First-principles data

1. the gas-phase reaction InFCl2 → InFCl + Cl: a collision-limit estimate on CCSD(T)//PBE0-D3(BJ) (remark: not checked against measurements) upper bound on log10(k∞/s⁻¹) at 200 °C -21.8, upper bound on log10(k∞/s⁻¹) at 300 °C -15.0, upper bound on log10(k∞/s⁻¹) at 400 °C -10.2
2. Mo(110)/amorphous SiO2/Mo(110) with an excess of 1.8 O atoms nm⁻², Si atom (bonded to 4 O at 1.61 to 1.68 Å; 4.5 Å into the amorphous SiO2 from the electrode's outer plane) in a stack: DFT (r2SCAN) (remark: one small model of the interface; the stack has a lower, rebuilt form) Bader atomic charge Q_B(Si) in the electronic ground state 3.33 e, number of electrons gained by the core-ionized atom in bands within ~1 eV of E_F 0.03
3. amorphous indium gallium zinc oxide with an atomic ratio of In:Ga:Zn = 4:2:3, non-defective: HSE06 ΔSCF on r2SCAN geometries (remark: such values missed their lab check; a learned potential made the glass) change in the mean binding-energy difference O 1s less Ga 2p (relative to crystalline β-Ga2O3, mean over 6 quenched samples) -0.32 eV, change in the mean binding-energy difference O 1s less Ga 2p (relative to crystalline β-Ga2O3, lowest of 6 quenched samples) -0.39 eV, change in the mean binding-energy difference O 1s less Ga 2p (relative to crystalline β-Ga2O3, highest of 6 quenched samples) -0.21 eV, 1-standard-deviation spread of the change in the mean oxygen 1s minus gallium 2p binding energy difference over 6 quenched samples 0.07 eV, change in the mean binding-energy difference O 1s less In 3d (relative to crystalline In2O3, mean over 6 quenched samples) 0.07 eV, change in the mean binding-energy difference O 1s less In 3d (relative to crystalline In2O3, lowest of 6 quenched samples) -0.04 eV
4. transition state in the aqueous cleavage of the Zr-O bond of Zr(OH)3-OZr(OH)3 (a cluster model of ZrO2) by acid hydrolysis with H3O⁺, 3 further explicit waters, etchant at 1 mol/L, hydrolysis; at this point: Zr-O breaks: B3LYP-D4/C-PCM Zr–O(leaving group) distance 3.281 Å, magnitude of the imaginary vibrational frequency 92 cm⁻¹
5. gas-phase reaction Hf(N(CH3)2)4 → Hf(CH3NCH2)(N(CH3)2)2 + HN(CH3)2: r2SCAN-D4//PBE0-D3(BJ) (remark: the same calculation in ωB97M-V missed its lab check on main-group barriers; the saddle lies below the separated products) enthalpy of activation at 298 K for a single step 145.3 kJ/mol
6. gas-phase abstraction from Si2H6 by atomic hydrogen to form SiH3SiH2 and H2: PBE0-D3(BJ)//ωB97X-D3(BJ) (remark: the same calculation in ωB97M-V missed its lab check on activation energies) Δ‡H at 298 K (doublet PES, referenced to separated reactants) -1.2 kJ/mol
7. gas-phase reaction SeI2 + NH3 → SeI(NH2) + HI: transition-state theory on PBE0-D3(BJ) (remark: not checked against measurements; the saddle lies below the separated products; the barrier from the reactants' complex may be much higher) log10 of the pseudo-first-order rate constant in s⁻¹ at 100 Pa of co-reactant and 200 °C -4.2, log10 of the pseudo-first-order rate constant in s⁻¹ at 100 Pa of co-reactant and 300 °C -3.0, log10 of the pseudo-first-order rate constant in s⁻¹ at 100 Pa of co-reactant and 400 °C -2.2
8. Sc-doped polar orthorhombic (Pca2_1) Hf0.5Zr0.5O2 with Sc on 6.25% of cation sites, compensating vacancies on 1.56% and uncompensated vacancies on 3.12% of the O sites, stress-free, single Hf15Zr15Sc2O61 special quasirandom structure, collective polarization reversal through the nonpolar tetragonal intermediate: DFT-PBEsol (remark: not checked against measurements) energy barrier to polarisation reversal, ΔE_b 45.2 meV per formula unit, reaction energy of polarization switching, E_final − E_initial, without dopant rearrangement 11.6 meV per formula unit, spontaneous polarisation along c, taken as half the switched charge 50.6 μC cm⁻²
9. α-quartz SiO2, Nb-on-Si substitution (NbSi), charge -1, spin 1, about C2 symmetry, nucleus: Nb with 4 O at 1.97 to 2.02 Å, part of the defect and with the most spin: hybrid DFT (HSE06) (remark: not checked against measurements) ⁹³Nb quadrupolar coupling constant (C_Q) -86.5 MHz, asymmetry parameter of the electric-field-gradient (EFG) tensor 0.33
10. the reaction TiBr2* → TiBr* + Br* on Al-terminated γ-TiAl(110): RPBE//rev-vdW-DF2 (remark: may include the slab's own magnetism) transition-state energy relative to the adsorbed reactant 0.77 eV
11. AuAl intermetallic [P21/m], β = 92°: PBEsol + defect scattering theory (remark: not checked against measurements; this defect holds the excess only below a site fraction of about 1e-06 at 400 °C) dilute-limit residual resistivity per atomic percent excess Al, compensated by an Au vacancy on the 2e Au site with nearest-neighbor Al at 2.59 Å 15.0 μΩ cm
12. the reaction CH2CHCHC* → CHCHCHC* + H* on Co/Si-terminated CoSi(100): rev-vdW-DF2 (remark: this method missed its lab check) transition-state energy relative to the adsorbed reactant 0.40 eV
13. the gas-phase reaction Sn(NEt2)4 + H2O → Sn(NEt2)3(OH) + HNEt2: transition-state theory on r2SCAN-D4//PBE0-D3(BJ) (remark: not checked against measurements; the barrier from the reactants' complex may be much higher) log10 of the pseudo-first-order rate constant in s⁻¹ at 100 Pa of co-reactant and 200 °C 2.9, log10 of the pseudo-first-order rate constant in s⁻¹ at 100 Pa of co-reactant and 300 °C 2.8, log10 of the pseudo-first-order rate constant in s⁻¹ at 100 Pa of co-reactant and 400 °C 2.7
14. CO on amorphous Si3N4 bearing NH2 and NH at 4.3 and 4.3 per nm², respectively, undissociated, 0.86 molecules/nm²: HSE06-D3//r2SCAN+rVV10 (remark: not checked against measurements; one small patch, and a learned potential made the glass; the surface is metastable, as it has a lower form; at best metastable, as a reacted form is lower in r2SCAN+rVV10) adsorption energy, negative when adsorption is favourable -0.28 eV
15. amorphous In-Zn oxide (In:Zn = 1:1), Zn atom (bonded to 4 O; 3.89 Å from the defect) at interstitial H (charge -1; as a hydroxyl; nearest metals In at 2.6 Å, In at 2.7 Å, In at 2.7 Å, Zn at 2.9 Å and Zn at 3.1 Å): DFT (r2SCAN) (remark: not checked against measurements; a learned potential made the glass; metals trap two of the electrons, and in HSE06 such forms are almost never as stable as charge +1; includes a lasting rearrangement of the glass; without the cell's charged background, about 0.2 eV higher per unit of positive charge; with the core hole its sign may differ) initial-state Zn 1s core-level shift (CLS) from the mean Zn binding energy in the defect-free film 0.03 eV, initial-state chemical shift of the Zn 1s XPS binding energy from the same atom's defect-free value 0.21 eV
16. W(110) with a terrace I density of 3.5 per nm², etch step *WI3 + *I → WI4(g) (the W is an adatom, and takes I from the terrace), 1.13 nm² surface cell: r2SCAN+rVV10 (remark: not checked against measurements; other bonds change too; the open-shell product is less sure) reaction energy including product desorption 7.02 eV, E_des of the gaseous product 6.68 eV
17. a free-standing (101) film of 7 cation layers cut from monoclinic (P21/c) ZrO2, bare: HSE06 on r2SCAN+rVV10 geometries (remark: this method missed its lab check; the k-mesh can miss a band edge) ionisation potential from the bulk valence band maximum averaged over the two faces 6.88 eV
18. gas-phase reaction Lu(NH2)3 → Lu(NH2)2 + NH2: a collision-limit estimate on ωB97M-V//PBE0-D3(BJ) (remark: not checked against measurements) upper bound on log10(k∞/s⁻¹) at 200 °C -26.4, upper bound on log10(k∞/s⁻¹) at 300 °C -18.5, upper bound on log10(k∞/s⁻¹) at 400 °C -13.0
19. first intermediate in the aqueous oxidation of the Si-Si bond of SiH2(OH)-SiH2OH (a cluster model of silicon) by H2O2, 3 further explicit waters, etchant at 1 mol/L, multistep oxidation; at this point: adduct: B3LYP-D4/C-PCM r(Si–Si_leaving) 2.364 Å
20. gaseous SiMe(OMe)2, name: dimethoxo(methyl)silicon: ωB97X-D3(BJ) zero-point energy E_ZP 3.327 eV
21. one additional H atom incorporated in an amorphous Ta50N32O18 matrix, in one cell, at the most stable site, with nearby atoms Ta 1.94, Ta 1.97, O 2.28 Å away: DFT (r2SCAN) (remark: a learned potential made the glass) H vib. freq. (lowest of 3, fixed host) 963 cm⁻¹, intermediate of the three vibrational eigenfrequencies of the H atom in a static host 1175 cm⁻¹, ν_max of the three H modes (host fixed) 1442 cm⁻¹
22. 4H-SiC [P63mc], interstitial N, net spin 1 μB at charge 0 and 0 μB at charge -1, in a metastable form at charge 0: DFT (r2SCAN) (remark: such values missed their lab check) structural relaxation energy of the q = 0 state from the atomic positions of the q = -1 state 1.03 eV, Huang–Rhys S of the final charge state 0 after a vertical transition at the geometry of charge state -1 25, effective phonon energy at charge 0, 0/-1 configuration coordinate 39 meV, structural relaxation energy of the q = -1 state from the atomic positions of the q = 0 state 1.35 eV, Huang–Rhys S of the final charge state -1 after a vertical transition at the geometry of charge state 0 23, effective phonon energy at charge -1, 0/-1 configuration coordinate 57 meV
23. amorphous Al2O3 with 7.2×10¹⁴ OH/cm², reaction C4H4N* + H2 → pyrrole + H* at a full inhibitor layer of pyrrole (bound by pyrrole + OH* → C4H4N* + H2O; 2.7 per nm²), 1.11 nm² surface unit cell, gas-phase pressure of 10 Pa: transition-state theory on HSE06-D3(BJ)//r2SCAN+rVV10 (remark: r2SCAN+rVV10 missed its lab check on layers' densities and losses; a higher saddle may lie on the way; one patch of a glass that a learned potential made; the slab has a lower form) Arrhenius activation energy of the reaction from the adsorbed state at 250 °C 1.67 eV, common logarithm of the forward reaction rate coefficient (per second, from the adsorbed state) at 250 °C -5.1, log10(k_rev/s⁻¹) at 250 °C 6.0, log10 of the probability of reaction per gas-surface collision at 250 °C -18.5
24. Hacac adsorbed on Ru(10-11), Hacac: acetylacetone (enol): detailed balance with unit sticking on rev-vdW-DF2 (remark: this method missed its lab check on binding energies) base-10 logarithm of the desorption rate constant in s⁻¹ at 200 °C -3.0, base-10 logarithm of the desorption rate constant in s⁻¹ at 300 °C 1.0, base-10 logarithm of the desorption rate constant in s⁻¹ at 400 °C 3.7
25. oxidation of the Si-Si bond in the silicon cluster model SiF3-SiH3 by H2O2 in aqueous solution, stepwise oxidative pathway, 1 M etchant, 3 added explicit waters: DLPNO-CCSD(T)/CBS//B3LYP-D4 plus ωB97M-V/SMD solvation (remark: this method missed its lab check) reactant-complex free energy at 25 °C, referenced to the free reactants 32.4 kJ/mol, Gibbs free energy of the first transition state (Si-O bond formation) relative to the separated reactants at 25 °C 41.7 kJ/mol, ΔG of the first intermediate (adduct) vs. separated reactants at 25 °C 40.0 kJ/mol, G(INT2, adduct) − G(separated reactants) at 25 °C 41.0 kJ/mol, Gibbs energy of the third transition state relative to the separated reactants (Si-O forms, Si-Si breaks, O-O breaks and H transfer, 25 °C) 65.4 kJ/mol, product-complex free energy at 25 °C, referenced to the free reactants -518.6 kJ/mol
26. Mg substituting for Al at the Σ5 (210)[001] symmetric tilt grain boundary in L12 Al3Sc, one solute atom per 1.12 nm²: RPBE (remark: not checked against measurements) min E_seg vs. substitutional solute in bulk Al3Sc (E_seg < 0: segregation favored) -0.16 eV
27. isolated neutral Sr–In diatomic system, lowest state found, classical two-body scattering using the repulsive portion of V(R), COM collision energy: scalar-relativistic PBE0 (remark: not checked against measurements) momentum-transfer cross section at 100 eV 5.27 Å², momentum-transfer cross section at 300 eV 3.23 Å², momentum-transfer cross section at 1000 eV 1.81 Å², momentum-transfer cross section at 3000 eV 0.952 Å²
28. zinc-blende InP, defect pair of a missing In atom and a H interstitial defect (v_In–H_i), ground-state structure at each charge state q: DFT (r2SCAN) ΔV_rel (q = -1, E_F = E_V) -10.4 Å³, relaxation volume in charge state -1 with the Fermi level at the conduction band minimum -24.1 Å³, lower bound over defect orientations of the formation energy change per unit tensile biaxial strain in the (001) plane, charge -1, Fermi level at VBM 21 meV/%, (dE_f/dε_∥)_max over orientations, (001) biaxial strain, tension positive, q = -1, E_F = E_VBM 50 meV/%, minimum ∂E_form/∂ε over orientations, uniaxial tension along [110] with lateral relaxation, charge state -1, Fermi level at E_v -3 meV/%, max. dE_f/dε over orientations (uniaxial stress ∥ [110], tensile ε > 0, q = -1, E_F = E_VBM) 34 meV/%
29. dangling bond of O3≡Si• type near the Si(110)/SiO2 interface, 4.3 Å into the amorphous SiO2 from interface 2, total charge 0, reaction: Si• + H2 → Si-H + H: LC-ωPBE (remark: one path at one site in one model; the reactants have a lower arrangement; the same calculation in HSE06 missed its lab check) E_IS − E(DB⁰) − E(H2, gas) 0.39 eV
30. a-InGaZnO4 at a low density of 4.75 g/cm³, In atom (bonded to 4 O; to 5 O without the defect; 2.43 Å from the defect) at an O vacancy (charge +2; the missing O was bonded to 1 In and 1 Ga; nearest metals In at 2.4 Å, Ga at 2.5 Å, In at 3.0 Å, Ga at 3.3 Å and Zn at 3.3 Å): HSE06 on r2SCAN geometries (remark: such values missed their lab check, which had only other elements; a learned potential made the glass; includes a lasting rearrangement of the glass) ¹¹⁵In quadrupolar coupling constant C_Q 659 MHz
31. gaseous MoCl3(PMe3)2, name: trichlorobis(trimethylphosphine)molybdenum: B2GP-PLYP-D3(BJ)//ωB97X-D3(BJ) electronic energy of the doublet relative to the quartet 0.26 eV
32. Si substituting for Co at the coincidence interface of Si-terminated CoSi2(111) with N-terminated wurtzite AlN(000-1), antisite occupying an Co site 1.9 Å from the interface plane, one per 1.10 nm², surface cells matched 9:13, rotated by 13.9°, AlN strained 0.7% and 0.7%: DFT (r2SCAN) (remark: not checked against measurements; an idealized interface, with no sites tried inside the AlN) bulk-to-segregation-site energy difference for the solute, substitutional in bulk CoSi2 as reference (negative = exothermic segregation) 0.31 eV